DFT results

[r2SCAN on r2SCAN+rVV10 geometries] amorphous Zn2SiO4, reaction Zn-O + H2 → Zn-H + H-O of one molecule with one Zn-O bond, at one 3.36 Å bond picked for a low transition state, with the attacked Zn bonded to 3 O, and the leaving O to 1 Si and 2 Zn at angles of 65°, 113° and 139° to the bond (remark: barely checked against measurements; a learned potential made the glass; other bonds change too; probably about 0.2 eV too low, to judge by coupled cluster on molecules; the search is unsure in glasses with a metal; reducing the cations instead may be far more favourable; the attacked bond doesn't fully break; a higher saddle may lie on the way; counted from a lower form of the glass): TS energy (relative to the isolated molecule and bare glass) = 0.12 eV